In₂O₇V₂ [Fd3̄m] / HSE06 hybrid DFT / theoretical smallest direct gap: 2.64 eV
Li₃NaO₄Rb₄ [P4̄2m] / r2SCAN meta-GGA / theoretical smallest direct gap: 2.72 eV